Simulation summary

- Rb2NiF4 [I4/mmm]: r2SCAN maximum atom-resolved spin moment 1.726 Bohr magnetons
- AuCrTe2 [R-3m], (11-20) surface, 5.9 Å film: HSE12s maximum atom-resolved spin moment 3.800 Bohr magnetons
- Ca2Nb2O7 [C2/m, monoclinic], Bi on the Ca site, sublattice concentration 1/6: r²SCAN+D3(BJ) (remark: doubtful: the result may have an error that comes from the set-up or the analysis) maximum atom-resolved spin moment 0.182 Bohr magnetons
- CuZnF5 [C2/c]: LDA (remark: not the ground state) maximum atom-resolved spin moment 0.000 Bohr magnetons
- VPt3S2Se6, 2D sheet: PBEsol maximum atom-resolved spin moment 1.079 Bohr magnetons
- EuH2 [Pnma], (001) surface, 3.5 Å film: HSE06 maximum atom-resolved spin moment 6.708 Bohr magnetons
- HfTi3VN5 [Cm, monoclinic], neutral vacancy on the Ti sublattice (site 3 of 3), calculated in a cell of 30 atoms: HISS maximum atom-resolved spin moment 1.903 Bohr magnetons
- MnSe2O5 [C2/c, monoclinic], (001) facet, 10.2-Å-thick slab: PBEsol maximum atom-resolved spin moment 4.223 Bohr magnetons